Computed values

A15 Nb3Au; GGA-PBEsol; lowest zone-center optical phonon frequency (negative if imaginary): 83.67 cm⁻¹
In2Ga2Sb3As [P3m1], +3% equibiaxial strain in (0001); GGA-PBEsol; lowest zone-center optical phonon frequency (negative if imaginary): 29.66 cm⁻¹
Fr2NaGaF6 [Fm-3m], on the lattice of Fr2NaInF6; LDA+SOC; lowest zone-center optical phonon frequency (negative if imaginary): 60.81 cm⁻¹
RuCu2Ag [F-43m]; HSE06 hybrid DFT; lowest zone-center optical phonon frequency (negative if imaginary): 137.2 cm⁻¹
CaCo3SnGe [P-6m2]; PET-OMat-S (machine-learned potential); lowest zone-center optical phonon frequency (negative if imaginary): 41.34 cm⁻¹
TaSiGe [P3212]; GGA-PBEsol; lowest zone-center optical phonon frequency (negative if imaginary): 90.91 cm⁻¹
V2Ru5Ir [Amm2]; GGA-PBEsol; lowest zone-center optical phonon frequency (negative if imaginary): -75.25 cm⁻¹
CaBi2O6 [P-31m], +0.5% equibiaxial strain in (0001); MACE-MPA-0 (machine-learned potential); lowest zone-center optical phonon frequency (negative if imaginary): 68.65 cm⁻¹
CsBi2F7 [Cmmm], +1.5% uniaxial strain parallel to [001]; HSE06 hybrid DFT; lowest zone-center optical phonon frequency (negative if imaginary): -125.5 cm⁻¹
Au3VSe4 [P-43m], -0.75% biaxial strain in the (110) plane; r2SCAN meta-GGA; lowest zone-center optical phonon frequency (negative if imaginary): 24.51 cm⁻¹
WTiN [C2/m]; GGA-PBEsol; lowest zone-center optical phonon frequency (negative if imaginary): 68.71 cm⁻¹
Be3CdS3Se [R3m]; BEEF-vdW; lowest zone-center optical phonon frequency (negative if imaginary): 44.65 cm⁻¹
V2RuNiSn2 [I-42d], with the lattice vectors of Ta2RuNiSn2; r2SCAN meta-GGA; lowest zone-center optical phonon frequency (negative if imaginary): 71.94 cm⁻¹
SnBr4 [I-42m]; r²SCAN+D3(BJ); lowest zone-center optical phonon frequency (negative if imaginary): 40.12 cm⁻¹
SrMg4 [I4/m]; SevenNet-l3i5 (machine-learned potential); lowest zone-center optical phonon frequency (negative if imaginary): 72.14 cm⁻¹
NbCuZn [P-6m2], on the lattice of NbIrZn; GGA-PBEsol; lowest zone-center optical phonon frequency (negative if imaginary): 86.41 cm⁻¹; phonon contribution to the basal-plane electrical resistivity at room temperature: 83.28 μΩ cm; phonon-limited resistivity along the c axis at room temperature: 22.26 μΩ cm; EPC constant λ: 0.718; conduction-electron mean free path at room temperature: 2.736 nm
CsRb3K2As2 [P3m1]; GGA-PBEsol; lowest zone-center optical phonon frequency (negative if imaginary): 37.92 cm⁻¹
Al2B2N2SbAs [Cm]; GGA-PBEsol; lowest zone-center optical phonon frequency (negative if imaginary): 76.08 cm⁻¹
Sc2CuAgSn2S6 [Cm], -1% uniaxial strain parallel to [100]; r2SCAN meta-GGA; lowest zone-center optical phonon frequency (negative if imaginary): 24.72 cm⁻¹; ⟨ε∞⟩: 9.753; static refractive index n(0) averaged over directions: 3.123
HfTiMnIr [P4mm]; GGA-PBEsol; lowest zone-center optical phonon frequency (negative if imaginary): 116.3 cm⁻¹
In3TeSeS [P3m1]; SevenNet-l3i5 (machine-learned potential) (remark: doubtful: it relaxed to a cell whose proportions differ from the given one's by over 8%); lowest zone-center optical phonon frequency (negative if imaginary): 41.69 cm⁻¹
Ni2Au [I4/mmm]; GGA-PBEsol; lowest zone-center optical phonon frequency (negative if imaginary): 126.3 cm⁻¹
pyrite-type PdSe2, at 16 GPa; SG4; lowest zone-center optical phonon frequency (negative if imaginary): 42.92 cm⁻¹
Ti2GaN [R-3m]; PET-OMat-S (machine-learned potential); lowest zone-center optical phonon frequency (negative if imaginary): 129.9 cm⁻¹